Calculated properties

1. Si0.25Ge0.75/Si0.5625Ge0.4375 heterojunction, (001) orientation, at the in-plane lattice constant of Si0.25Ge0.75: HSE06 + SOC conduction band offset of Si0.5625Ge0.4375 with respect to Si0.25Ge0.75 -0.318 eV, valence band offset of Si0.25Ge0.75 with respect to Si0.5625Ge0.4375 0.192 eV, calculated energy gap of Si0.25Ge0.75 0.925 eV, calculated energy gap of Si0.5625Ge0.4375 0.798 eV
2. Al substituting for Si at the sevenfold-coordinated CoSi2(001)/Si(001) interface, sheet concentration of 1.69×10¹⁴ atoms/cm²: r2SCAN (remark: another sort of site lies lower; an idealized interface; this method failed its lab check) electron injection barrier at the contact 0.51 eV, barrier height for hole injection from the contact 0.26 eV
3. yttrium orthosilicate (−111) (X2 oxyorthosilicate structure)–vanadium (110) interface: r2SCAN+rVV10 interfacial separation 1.18 Å
4. titanium nitride (100)/RbHoS2 (10-14) interface: r2SCAN+rVV10 (remark: this method failed a lab check: work of separation) work of interfacial separation 0.73 J/m2